{"compound": "LiAlSiS4", "space_group": "No. 7", "method": "r2SCAN", "average volume per atom [Å^3/atom]": 21.2}
{"compound": "RbAg2NbS4", "space_group": "No. 12", "method": "r2SCAN", "average volume per atom [Å^3/atom]": 27.2}
{"compound": "NbOF3 (niobium oxytrifluoride)", "space_group": "No. 63", "method": "r2SCAN", "average volume per atom [Å^3/atom]": 13.3}
{"compound": "Ba2AgCoS4", "space_group": "No. 11", "method": "r2SCAN+rVV10", "average volume per atom [Å^3/atom]": 24.2}
{"compound": "YOI (yttrium oxyiodide)", "space_group": "No. 129", "method": "PBE", "average volume per atom [Å^3/atom]": 26.9}
{"compound": "Cs2SnAs2O6", "space_group": "No. 164", "method": "r2SCAN+rVV10", "average volume per atom [Å^3/atom]": 17.8}
{"compound": "AsCl6", "space_group": "No. 166", "method": "r2SCAN+D4", "average volume per atom [Å^3/atom]": 28.2}
{"compound": "Ca2MnPCl3", "space_group": "P3m1", "method": "r2SCAN", "average volume per atom [Å^3/atom]": 25.6}